Calculated properties

With PBE+D3(BJ), we obtain for HfSeTe [P3m1] (at 2 GPa) an electronic density of states at the Fermi level N(EF) of 0.261 states/eV per atom and a Fermi-surface average of vF of 4.386 10⁵ m/s.